{"compound": "densified form of amorphous SiO2", "system": "one H2O molecule, at one cell's bottleneck, in a ring of 6 Si and 6 O atoms, centred 2.13 Å from the nearest atom of the undisturbed glass, closest contact H to O 1.92 Å, at the transition state", "method": "r2SCAN+rVV10", "remark": "the glass is a bond-switching model", "total Bader charge of the molecule [e]": 0.00, "max. bond length (molecule) [angstrom]": 0.972, "maximum atomic displacement of the glass [angstrom]": 0.38, "host strain energy [eV]": 0.71}
{"compound": "amorphous carbon-doped silicon oxide (SiCOH) with a methyl/Si molar ratio of two thirds (represented by Si27C18O45H54)", "system": "one NH3 molecule, at one cell's lowest site, centred 2.29 Å from the nearest atom of the undisturbed glass, closest contact N to Si 2.03 Å, at rest", "method": "r2SCAN+rVV10", "remark": "the glass is a bond-switching model", "total Bader charge of the molecule [e]": 0.06, "max. bond length (molecule) [angstrom]": 1.023, "maximum atomic displacement of the glass [angstrom]": 0.68, "host strain energy [eV]": 1.14}